DFT results

At the r2SCAN level, TlKSeO₃ in P-3m1 shows an electron effective mass in the ab plane of 0.80 m0 and an electron mass parallel to the c-axis of 0.65 m0. According to r2SCAN+rVV10, AlAgCl₄ in I-4 has an electron effective mass in the ab plane of 0.47 m0 and an electron mass parallel to the c-axis of 0.46 m0. At the r2SCAN+U level, Bi2NiRuO8 in Cmmm shows an electron mass parallel to the c-axis of 0.97 m0, an electron effective mass along [010] of 1.2 m0 and an electron effective mass along a of 6.2 m0. At the r2SCAN+rVV10 level, ZrAg₂Rb₂SeS₃ in P1 shows a me* at 4° from [01−1] of 0.38 m0, a me* at 13° from [011] of 0.41 m0 and an electron effective mass at 9° from the normal to the bc plane of 0.51 m0. According to r2SCAN+rVV10, C₁₅H₁₃MnN₂O₄ in P-1 has a me* at 8° from [1−10] of 23 m0. According to r2SCAN, Ba₃GeO₅ in P4/ncc has an electron effective mass in the ab plane of 0.48 m0 and an electron mass parallel to the c-axis of 0.41 m0. At the r2SCAN+rVV10 level, CdK₂SeS in P2₁/m shows an electron effective mass along [010] of 0.20 m0, an electron effective mass at 8° from the normal to the bc plane of 0.33 m0 and an electron m* at 8° relative to the c axis of 0.42 m0. At the r2SCAN level, Cu₄Bi₄S₉ in Pnma shows an electron effective mass along [010] of 0.29 m0, an electron effective mass along a of 3.3 m0 and an electron mass parallel to the c-axis of 3.4 m0. According to r2SCAN, BaLiKF₄ in Cmcm has an electron effective mass along a of 0.54 m0, an electron mass parallel to the c-axis of 0.55 m0 and an electron effective mass along [010] of 0.75 m0. At the r2SCAN level, CuLi₃S₂ in Ibam shows an electron effective mass along a of 0.36 m0, an electron mass parallel to the c-axis of 0.39 m0 and an electron effective mass along [010] of 0.41 m0. According to r2SCAN+rVV10, OsCdBr₆ in C2/m has a me* along [101] of 3.0 m0, a me* along [10−1] of 7.2 m0 and an electron effective mass along [010] of 15 m0. At the r2SCAN level, Cd₄SiS₆ in Cc shows an electron effective mass along [010] of 0.24 m0 and a conduction-band effective mass normal to that direction of 0.23 m0. At the r2SCAN+U+rVV10 level, MnRb₄Br₇ in C2/m shows an electron effective mass along a of 3.4 m0, an electron effective mass along [010] of 15 m0 and an out-of-plane (⊥ ab) electron effective mass m* of 27 m0. At the r2SCAN+U level, MnGeF4 in Pmn21 shows an electron effective mass along [010] of 0.83 m0, an electron effective mass along a of 0.86 m0 and an electron mass parallel to the c-axis of 1.1 m0. According to r2SCAN, Ba2SrWO6 in P21/c has an electron effective mass along [010] of 0.71 m0, an electron effective mass me* at 11° from a of 0.80 m0 and an electron m* at 11° relative to the a–b plane normal of 1.5 m0. According to r2SCAN, Mo₂MgO₇ in P2₁ has an electron m* at 17° relative to the a–b plane normal of 4.9 m0, an electron effective mass along [010] of 11 m0 and an electron effective mass me* at 17° from a of 26 m0. At the r2SCAN level, DyHoCF2 in P3m1 shows an electron effective mass in the ab plane of 0.46 m0 and an electron mass parallel to the c-axis of 0.85 m0. According to r2SCAN+rVV10, CuAgCs₂Br₄ in Fddd has an electron effective mass along [010] of 0.36 m0, an electron effective mass along a of 0.36 m0 and an electron mass parallel to the c-axis of 0.37 m0. At the r2SCAN level, Ta₂S₃ in P6₃22 shows an electron effective mass in the ab plane of 0.88 m0 and an electron mass parallel to the c-axis of 0.50 m0. According to r2SCAN, Ca2LaNbO6 in P21/c has an electron effective mass along [010] of 1.3 m0, a me* at 12° from [10−1] of 1.4 m0 and an electron m* at 24° relative to the a–b plane normal of 1.7 m0. According to r2SCAN+rVV10, ZnB₂F₈ in C2/m has an electron m* at 13° relative to the c axis of 0.69 m0, an electron effective mass at 13° from the normal to the bc plane of 0.82 m0 and an electron effective mass along [010] of 1.0 m0. According to r2SCAN+rVV10, Li2CdSnBr6 in R3 has an electron effective mass in the ab plane of 1.2 m0 and an electron mass parallel to the c-axis of 0.97 m0. According to r2SCAN, ScBi₂Na₃S₆ in C2/m has an electron effective mass along [010] of 0.39 m0, an electron effective mass along a of 0.41 m0 and an out-of-plane (⊥ ab) electron effective mass m* of 14 m0. At the r2SCAN+U+rVV10 level, VCs₂I₂Br₄ in I4/mmm shows an electron effective mass in the ab plane of 1.9 m0 and an electron mass parallel to the c-axis of 2.7 m0.